Calculated properties

[PBEsol on HSE06 geometries] c-Si, Pt_Si-Ga_Si pair, charge 0, spin 1/2, about Cs symmetry, nucleus: Si with 3 Si at 2.34 to 2.36 Å and 1 Ga at 2.39 Å, 4.01 Å from the atom with the most spin: ∫(ρ↑ − ρ↓) dV over the atom's Voronoi cell = 0.040 electrons
[hybrid DFT (HSE06)] α-Al2O3 (space group R-3c), N on O's site next to Si on Al's site, charge -1, spin 1/2, about C1 symmetry, nucleus: Si with 1 N at 1.68 Å and 2 O at 1.76 to 1.77 Å, part of the defect and with the most spin (remark: this charge is never the stable one): ∫(ρ↑ − ρ↓) dV over the atom's Voronoi cell = 0.528 electrons, PAW-sphere s spin population of the atom = 0.214 electrons, net p-electron spin within the atom's projector augmented-wave sphere = 0.167 electrons, d contribution to the site's PAW-sphere spin magnetisation = 0.008 electrons
[hybrid DFT (HSE06)] ferroelectric orthorhombic HfO2, Y_Hf-F_O pair, charge -1, spin 1/2, on the O site with 3 Hf at a mean 2.10 Å, about C1 symmetry, nucleus: Hf with 6 O at 2.07 to 2.40 Å and 1 F at 2.16 Å, with the most spin (remark: this charge is never the stable one; the electron may be partly the host's own): ∫(ρ↑ − ρ↓) dV over the atom's Voronoi cell = 0.276 electrons, PAW-sphere s spin population of the atom = 0.002 electrons, net p-electron spin within the atom's projector augmented-wave sphere = 0.003 electrons, d contribution to the site's PAW-sphere spin magnetisation = 0.236 electrons
[hybrid DFT (HSE06)] 4H-SiC, Ti_Si-Be_Si pair, 4H polytype, charge -1, spin 1/2, on the hexagonal site of Si and the quasi-cubic site of Si, about C1 symmetry, nucleus: Si with 4 C at 1.86 to 1.90 Å, 1.86 Å from the atom with the most spin, the highest in isotropic coupling's size of 3 such: ∫(ρ↑ − ρ↓) dV over the atom's Voronoi cell = 0.005 electrons, PAW-sphere s spin population of the atom = -0.003 electrons, net p-electron spin within the atom's projector augmented-wave sphere = -0.005 electrons, d contribution to the site's PAW-sphere spin magnetisation = 0.010 electrons
[hybrid DFT (HSE06)] hexagonal La2O3 (space group P-3m1), Mn on La's site, charge -1, spin 5/2, about C3v symmetry, nucleus: La with 7 O at 2.39 to 2.73 Å, 5.83 Å from the atom with the most spin, mean of 3 alike: ∫(ρ↑ − ρ↓) dV over the atom's Voronoi cell = 0.000 electrons
[DD-PBE0 on HSE06 geometries] monoclinic ZrO2, point defect Pt_Zr, charge +1, spin 1/2, about C1 symmetry, nucleus: Zr with 7 O at 2.04 to 2.34 Å, 2.34 Å from the atom with the most spin: ∫(ρ↑ − ρ↓) dV over the atom's Voronoi cell = -0.007 electrons
[PBEsol on HSE06 geometries] HfZrO4 (space group Pc, #7), F_O-Al_Zr pair, polar orthorhombic phase, Hf and Zr in alternate (001) planes, charge +1, spin 1/2, on the O site with 2 Hf and 1 Zr at a mean 2.11 Å, about C1 symmetry, nucleus: Hf with 7 O at 2.02 to 2.30 Å, 2.3 Å from the atom with the most spin (remark: a lower, rearranged state exists): ∫(ρ↑ − ρ↓) dV over the atom's Voronoi cell = -0.005 electrons
[r2SCAN on HSE06 geometries] beta-Si3N4 (space group P63/m, #176), vanadium substituting for silicon, charge -2, spin 3/2, about Cs symmetry, nucleus: V with 4 N at 1.98 to 2.00 Å, part of the defect and with the most spin: ∫(ρ↑ − ρ↓) dV over the atom's Voronoi cell = 2.429 electrons